compound & case & theory & remark & result \\
\hline
Si(100)-(2×1), with one F on each dimer atom & etch step F2(g) → F (on a further Si) + F (on a further Si and its neighbour Si), with the surface's Si-Si parted (the first reaction of F2 near the C-Si dimer bond of (*Si)2(*SiF)CF; C in place of the reacting Si atom), 1.18 nm² cell & r2SCAN+rVV10 & - & out-of-plane dipole change per cell at the transition state (relative to the surface before reaction, positive outwards) -0.02 e Å; TS Hirshfeld charge (reacting Si atom) 0.25 e; change in the slab's outward dipole per simulation cell from the unreacted surface to the products before desorption -0.04 e Å \\
amorphous InGaZnO$_{4}$ quenched at 270 K/ps & O atom (of a hydroxyl; neighbours In at 2.15 Å (which has 5 O), In at 2.19 Å (6 O); H at 0.972 Å; 0.97 Å from the defect) at interstitial H (charge +1; as a hydroxyl; nearest metals Zn at 2.6 Å, In at 2.6 Å, In at 2.7 Å, Ga at 3.4 Å and Ga at 3.4 Å) & r2SCAN ΔSCF & a learned potential made the glass; without the cell's charged background, about 0.2 eV higher per unit of positive charge & core-electron binding energy shift ΔCEBE of O 1s from the O mean in the defect-free film 1.73 eV \\
alpha-trisilicon tetranitride & Sn substitutional on Si, substitutional on Wyckoff letter c (multiplicity 6), nitrogen coordination number 4, mean neighbour distance 1.74 Å & r2SCAN with HSE06 band edges & - & most positive thermodynamically stable charge state 0.00 e; lowest charge state that is stable -2 e \\
atomic O on the Si-terminated C54-TiSi2(111) surface & axes a < b < c, the most weakly bound atom of an adsorbed layer of 4.4 O atoms/nm² (3 per cell), with the others left on the surface, most stable site & rev-vdW-DF2 & the clean surface is partly reconstructed & O vib. freq. (fixed host, min. of 3 modes) 207 cm⁻¹; median of the three oxygen vibration frequencies in the rigid-lattice approximation 350 cm⁻¹; highest of the three vibrational frequencies of O (host atoms fixed) 633 cm⁻¹ \\
bare tungsten(110) & reaction Hacac → acac* + H* (by O-H scission; Hacac = acetylacetone (enol)), 1.13 nm² surface unit cell, gas-phase pressure of 10 Pa & transition-state theory on optB88-vdW//r2SCAN+rVV10 & r2SCAN+rVV10 missed its lab check on sticking probabilities; with estimated vibrations & log10 of the net turnover frequency in s⁻¹ at 150 °C, neglecting competing reactions 4.3; log10 of the net turnover frequency in s⁻¹ at 250 °C, neglecting competing reactions 4.4; log10 of the net turnover frequency in s⁻¹ at 350 °C, neglecting competing reactions 4.3; log10 of the net turnover frequency in s⁻¹ at 450 °C, neglecting competing reactions 4.3 \\
the gas-phase ligand exchange WOCl4 + Si2H6 → WH(O)Cl3 + SiH3SiH2Cl & - & ωB97M-V//ωB97X-D3(BJ) & not checked against measurements; part of the path wasn't followed, so the barrier may be higher & activation enthalpy at 298 K relative to the separated reactants on the singlet surface 72.8 kJ mol⁻¹ \\
a-SiO$_{2}$ with an OH site density of 4.1 sites/nm² & reaction O-H* + TiCl4 → O-TiCl3* + HCl at a full inhibitor layer of bis(dimethylamino)dimethylsilane (bound by SiMe2(NMe2)2 + H* → SiC4H12N* + C2H7N; 2.1 per nm²), 1.45 nm² surface unit cell, gas-phase pressure of 10 Pa & transition-state theory on r2SCAN+rVV10 & not checked against measurements; one patch of a glass that a learned potential made; the slab has a lower form; with estimated vibrations & activation energy for reaction out of the adsorbed state from the Arrhenius equation at 250 °C 0.57 eV; log10 of the prefactor of the reaction from the adsorbed state in s⁻¹ at 250 °C 13.1; log10 k$_{fwd}$ (k$_{fwd}$ in s⁻¹, adsorbed reactant) at 250 °C 7.6; log10 of the rate constant of the reverse reaction in s⁻¹ at 250 °C 10.8; log10 of the fraction of impinging molecules that react at 250 °C -3.5 \\
Al(CH$_{3}$)-covered Al/Ir-terminated IrAl(110) & 1.02 nm² of surface per periodic cell & rev-vdW-DF2 & - & φ (coverage 5.9 nm⁻²) 4.00 eV; mean atoms-in-molecules (Bader) net charge per adsorbate at 5.9 per square nanometre 1.23 e; φ (coverage 6.8 nm⁻²) 3.71 eV; mean atoms-in-molecules (Bader) net charge per adsorbate at 6.8 per square nanometre 1.23 e; φ (coverage 7.8 nm⁻²) 3.52 eV; mean atoms-in-molecules (Bader) net charge per adsorbate at 7.8 per square nanometre 1.23 e \\